First-principles data

rhombohedral FrTlBr2 (space group R-3m) was studied in r2SCAN+rVV10, where its nearest-neighbour bond length d(Tl–Br) equals 3.35 Å and its nearest-neighbour bond length d(Fr–Br) equals 3.63 Å.
Within r2SCAN+U, trigonal LiVMoF6 (space group P-31c) is found to have a mean atomic volume of 11.7 Å³/atom.
triclinic Ag3Mn(IO3)6 (space group P-1) was studied in HSE06 hybrid DFT, where its calculated band gap E_g equals 2.44 eV.
Within r2SCAN meta-GGA, cubic Co21Al2B6 (space group Fm-3m) is found to have an Al magnetic moment of -0.06 μB and a B magnetic moment of -0.10 μB.
monoclinic Fe3RhIr6 (space group P21/m) was studied in r2SCAN meta-GGA, where its density of electronic states at ε_F equals 0.73 per eV per atom.
orthorhombic Nb3W2Mo (space group Imma) was studied in r2SCAN meta-GGA, where its total DOS at the Fermi energy calculated with SOC equals 0.55 per eV per atom.
Within r2SCAN meta-GGA, ScNiCuSi2 (space group I-4m2) is found to have a shear modulus of elasticity of 70.8 GPa, an elastic modulus (E) of 183 GPa, a Poisson's ratio (μ) of 0.29, a crystal density of 5.27 g/cm3, a bulk modulus of 144 GPa and a Ranganathan–Ostoja-Starzewski anisotropy index of 0.11.
Within HSE06 hybrid DFT, monoclinic K2InAs2 (space group C2/m) is found to have a calculated minimum direct band gap of 0.12 eV, a calculated band gap with SOC of 0.11 eV and a calculated minimum direct band gap with spin-orbit coupling of 0.13 eV.